Simulation summary

| Crystal | Case | Functional | Remark | Result |
|---|---|---|---|---|
| GeS$_2$ in non-crystalline form | one He atom, site of lowest insertion energy in one supercell, nearest atom of the unperturbed glass 3.64 Å from its center, tightest contact He–S 3.65 Å, thermal motion neglected | r²SCAN+rVV10 | a learned potential made the glass | Bader charge of He -0.01 e; largest displacement of an atom of the glass 0.02 Å; strain energy of the glass 0.00 eV |
| Br_S defect in a free-standing 1T-HfS$_2$ monolayer | - | rev-vdW-DF2 | depends on the cell's size; not checked against measurements | formation energy when neutral (from solid Br and α-S) 0.35 eV |
| 2H-stacked MoS$_2$ (P63/mmc) in which vanadium substitutes for 4.17% of the molybdenum atoms (impurity density 7.7×10²⁰ cm⁻³) | bulk layered material, ordered neutral dopants, lattice constants fixed at pristine r2SCAN+rVV10 values, SOC neglected | r²SCAN on r²SCAN+rVV10 geometries | not checked against measurements | Fermi level below the valence band edge (undoped host with as many holes in rigid bands) 0.382 eV; density of states at the Fermi level (undoped host with as many holes in rigid bands) 3.4e+21 per eV per cm³ |
| cyclo[CH(SiCl$_3$)CHCHCHCH]* → Cp(ads) + SiCl$_3$* on the Ni/Si-terminated (111) surface of NiSi | - | optB88-vdW//rev-vdW-DF2 | not checked against measurements | reaction energy (each species adsorbed separately) -0.78 eV |